{"formula": "tetragonal PtAl4Ge (platinum aluminum germanide)", "sg": "P4/mmm, tetragonal", "case": "(101) facet, 6.9 Å film", "xc": "r2SCAN+SOC", "average DOS within approximately ±0.2 eV of the Fermi level [states/eV per atom]": 0.191}
{"formula": "triclinic In2PAs", "sg": "P1, triclinic", "xc": "r²SCAN", "a-axis lattice constant [Å]": 4.249, "length of lattice vector b [Å]": 7.354, "unit-cell parameter c [Å]": 7.355}
{"formula": "Y3CuO6", "sg": "P-1", "case": "(110) surface, 11.5 Å film", "xc": "HISS", "calculated minimum vertical band gap [eV]": 2.920}
{"formula": "Ga3AlAs3Sb", "sg": "R3m", "case": "(11-20) surface, 10.2 Å film", "xc": "PBEsol", "electron affinity χ [eV]": 4.35}
{"formula": "orthorhombic SrScAgTe3 (strontium scandium silver telluride)", "sg": "Cmcm, orthorhombic", "xc": "PET-OMAD-S (machine-learned potential)", "G_VRH [GPa]": 17.31, "Hill-averaged Young's modulus [GPa]": 45.47, "ω_max(Γ) of the simulation cell [cm⁻¹]": 208.2, "Poisson's ratio (Hill)": 0.313, "longitudinal wave velocity of the polycrystalline aggregate [km s⁻¹]": 3.211, "polycrystalline transverse sound velocity [km s⁻¹]": 1.675}
{"formula": "hexagonal TaNb2VN4 (tantalum niobium vanadium nitride)", "sg": "P-6m2, hexagonal", "case": "(11-20) facet, 5.8 Å film", "xc": "EV93", "remark": "doubtful", "net spin moment [Bohr magnetons per atom]": 0.11}
{"formula": "hexagonal Ca-Mg-In compound CaMg6In4", "sg": "P-6m2, hexagonal", "case": "neutral V(Mg) (11-fold site), 33-atom cell, from the pure elements", "xc": "PET-OMat-S (machine-learned potential)", "remark": "doubtful: the cells may differ in a second way, such as a distortion that only some of them made, so their differences needn't come from the stated change", "E_f [eV]": 0.80}
{"formula": "cubic Mg2VO4 (magnesium vanadium oxide)", "sg": "Fd-3m, cubic", "case": "Zr(Mg), 1 in 8", "xc": "HSE06", "average DOS within approximately ±0.4 eV of the Fermi level [states/eV per atom]": 0.000, "total spin magnetic moment of the cell [Bohr magnetons]": 6, "max. atomic spin moment ms [Bohr magnetons]": 1.587}
{"formula": "beta-UCdO4(010) surface", "case": "10.6 Å film", "xc": "HSEsol", "calculated E_gap [eV]": 3.79}
{"formula": "orthorhombic NbW3S6Se2", "sg": "Imm2, orthorhombic", "case": "neutral V(W) (next to 3 S and 3 Se), 24-atom cell", "xc": "rVV10", "average DOS within approximately ±0.4 eV of the Fermi level [states/eV per atom]": 0.419}
{"formula": "tetragonal NaLi2CrO4 (sodium lithium chromium oxide)", "sg": "I-42m, tetragonal", "case": "(100) facet, 10.0 Å film", "xc": "HISS", "max. atomic spin moment ms [Bohr magnetons]": 0.875}
{"formula": "orthorhombic SiGe", "sg": "Pmm2, orthorhombic", "xc": "r²SCAN", "a-axis lattice constant [Å]": 3.926, "length of lattice vector b [Å]": 15.70, "unit-cell parameter c [Å]": 5.545}